Within LDA, the point defect In_Si in Mo4C3Si (space group Pmm2, no. 25) (1 in 4) (remark: doubtful: it includes the strain energy of another functional's geometry) is found to have an energy of substitution of 4.48 eV.
The point defect W_Ta (site 2 of 2) in HfZrTa2Se8 (hafnium zirconium tantalum selenide) (space group Cm, no. 8) (1 in 4) was studied in SevenNet-l3i5 (machine-learned potential) (remark: doubtful: it includes the strain energy of another functional's geometry), where its energy of substitution equals 1.48 eV.
The point defect Bi_Se (next to 1 Ta and 2 W) in Ta2NbWSe8 (tantalum niobium tungsten selenide) (space group Pmm2, no. 25) (1 in 16) was studied in MACE-MPA-0 (machine-learned potential) (remark: doubtful: it includes the strain energy of another functional's geometry), where its energy of substitution equals 1.80 eV.
Within OFR2, Sn substituting for As in PdAsO4 (space group I41md) (1 in 6) (remark: doubtful: it includes the strain energy of another functional's geometry) is found to have an energy of substitution of -1.87 eV.